First-principles data

Within r2SCAN meta-GGA, Zr vacancy in ZrSi (Cmcm) is found to have a point-defect relaxation volume from a 96-site supercell calculation of -2.2 Å3.